With r2SCAN with a full core hole, we obtain for an O atom (neighbours In at 2.08 Å (which has 5 O), In at 2.12 Å (5 O), In at 2.33 Å (6 O), In at 2.34 Å (6 O)) in reduced-density amorphous InGaZnO₄ (ρ = 5.53 g cm⁻³) (pristine, quenched model 1, 1 eV broadening, energies calibrated against the measured ZnO peak) (remark: such values missed their lab check; a learned potential made the glass) an onset of the O K-edge absorption (where the cross-section reaches 0.25 Mb) of 531.42 eV, a centroid of the O K-edge absorption (over 528 to 548 eV) of 538.44 eV, a peak energy of the O K-edge absorption (1st of 2 peaks) of 533.0 eV and a peak energy of the O K-edge absorption (2nd of 2 peaks) of 538.2 eV.